Crystal & Case & Theory & Remark & Result \\
\hline
amorphous oxide with a metal composition of In:Ga:Zn = 1:2:1 & O atom (bonded to 2 Ga and 1 Zn; 3.79 Å from the defect) at an O vacancy (charge +2; the missing O was bonded to 1 In, 1 Ga and 1 Zn; nearest metals Zn at 2.5 Å, In at 2.8 Å, Ga at 2.9 Å, Ga at 3.2 Å and Zn at 3.3 Å) & r2SCAN meta-GGA & such values missed their lab check; a learned potential made the glass & ¹⁷O quadrupole coupling C_Q (eQV_zz/h) 5.39 MHz; electric field gradient asymmetry parameter 0.61 \\
amorphous oxide with a metal composition of In:Ga:Zn = 3:2:1 & O atom (bonded to 3 In and 1 Zn at 2.11 to 2.37 Å), undefected host, quenched structure no. 4 & LAK on r²SCAN geometries & such values missed their lab check; a learned potential made the glass & ¹⁷O quadrupole coupling C_Q (eQV_zz/h) 5.02 MHz \\
non-crystalline InGaZnO$_4$ formed by cooling at 3 kelvin per picosecond & O atom (bonded to 2 Ga and 1 Zn at 1.84 to 2.13 Å), undefected host, quenched structure no. 6 & LAK on r²SCAN geometries & such values missed their lab check; a learned potential made the glass; the sign means little, as η is near 1 & ¹⁷O quadrupole coupling C_Q (eQV_zz/h) -5.04 MHz \\
amorphous In-Ga oxide (In:Ga = 1:5) & O atom (neighbours Ga at 1.87 Å (which has 4 O), Ga at 1.97 Å (4 O), In at 2.27 Å (5 O), In at 2.47 Å (6 O); 1.48 Å from the defect) at an O vacancy (charge +2; the missing O was bonded to 3 Ga; nearest metals Ga at 1.6 Å, Ga at 2.0 Å, Ga at 2.1 Å, In at 2.9 Å and Ga at 3.6 Å) & LAK on r²SCAN geometries & such values missed their lab check; a learned potential made the glass & ¹⁷O quadrupole coupling C_Q (eQV_zz/h) 4.62 MHz; electric field gradient asymmetry parameter 0.62 \\
amorphous ternary oxide containing gallium and zinc in a mole ratio of 2 to 1 & O atom (bonded to 2 Ga and 2 Zn; 3.75 Å from the defect) at interstitial H (charge -1; as a hydroxyl; nearest metals Ga at 2.5 Å, Ga at 2.7 Å, Ga at 3.1 Å, Ga at 3.3 Å and Ga at 3.3 Å) & HSE06 on r²SCAN geometries & such values missed their lab check; a learned potential made the glass; metals trap two of the electrons; includes a lasting rearrangement of the glass & ¹⁷O quadrupole coupling C_Q (eQV_zz/h) -3.26 MHz \\
amorphous ternary oxide containing gallium and zinc in a mole ratio of 1 to 1 & O atom (bonded to 1 Ga and 2 Zn; 3.42 Å from the defect) at an O vacancy holding one H (charge +1; as H on metal; the missing O was bonded to 1 Ga and 3 Zn; nearest metals Ga at 1.9 Å, Zn at 2.1 Å, Zn at 2.7 Å, Ga at 2.8 Å and Zn at 3.1 Å) & LAK on r²SCAN geometries & such values missed their lab check; a learned potential made the glass & ¹⁷O quadrupole coupling C_Q (eQV_zz/h) 4.47 MHz \\
amorphous ternary oxide containing indium and gallium in a mole ratio of 1 to 2 & O atom (bonded to 1 In and 2 Ga at 1.87 to 2.17 Å), undefected host, quenched structure no. 8 & r²SCAN with semicore states & such values missed their lab check; a learned potential made the glass & ¹⁷O quadrupole coupling C_Q (eQV_zz/h) 3.66 MHz \\
amorphous Ga2O3 & O atom (bonded to 3 Ga; 2.93 Å from the defect) at an O vacancy with one H 3.0 Å away (charge -1; as H on metal; the missing O was bonded to 3 Ga; the metals nearest to the vacant site are Ga at 1.0 Å, Ga at 1.8 Å, Ga at 2.5 Å, Ga at 3.0 Å and Ga at 3.2 Å) & HSE06 on r²SCAN geometries & such values missed their lab check; a learned potential made the glass; metals trap two of the electrons; includes a lasting rearrangement of the glass & ¹⁷O quadrupole coupling C_Q (eQV_zz/h) 4.37 MHz \\
amorphous oxide with a metal composition of In:Ga:Zn = 10:1:1 & O atom (bonded to 2 In and 1 Ga; 3.19 Å from the defect) at interstitial H (charge +1; as a hydroxyl; nearest metals In at 2.8 Å, Zn at 2.8 Å, In at 2.9 Å, Ga at 3.4 Å and In at 3.7 Å) & HSE06 on r²SCAN geometries & such values missed their lab check; a learned potential made the glass; includes a lasting rearrangement of the glass & ¹⁷O quadrupole coupling C_Q (eQV_zz/h) 4.93 MHz \\
amorphous oxide with a metal composition of In:Ga:Zn = 3:1:1 & O atom (bonded to 3 In; 2.92 Å from the defect) at interstitial H (charge -1; as a hydroxyl; nearest metals In at 2.7 Å, In at 2.7 Å, In at 2.7 Å, In at 2.8 Å and Ga at 3.1 Å) & r2SCAN meta-GGA & such values missed their lab check; a learned potential made the glass; metals trap two of the electrons, and in HSE06 such forms are almost never as stable as charge +1; includes a lasting rearrangement of the glass & ¹⁷O quadrupole coupling C_Q (eQV_zz/h) 4.66 MHz; electric field gradient asymmetry parameter 0.24 \\
amorphous oxide with a metal composition of In:Ga:Zn = 2:1:2 & O atom (bonded to 1 In, 1 Ga and 1 Zn; 3.84 Å from the defect) at an O vacancy with one H 3.5 Å away (charge -1; as H on metal; the missing O was bonded to 1 In, 1 Ga and 1 Zn; the metals nearest to the vacant site are Zn at 1.7 Å, In at 1.9 Å, In at 2.4 Å, Zn at 3.3 Å and In at 3.4 Å) & r2SCAN meta-GGA & such values missed their lab check; a learned potential made the glass; it may ionize in a larger cell; metals trap two of the electrons, and in HSE06 such forms are almost never as stable as charge +1 & ¹⁷O quadrupole coupling C_Q (eQV_zz/h) 5.34 MHz; electric field gradient asymmetry parameter 0.38 \\
amorphous In-Zn oxide (In:Zn = 1:3) & O atom (bonded to 1 In and 3 Zn at 1.86 to 2.20 Å), defect-free, quenched sample 7 & LAK on r²SCAN geometries & such values missed their lab check; a learned potential made the glass & ¹⁷O quadrupole coupling C_Q (eQV_zz/h) 3.56 MHz \\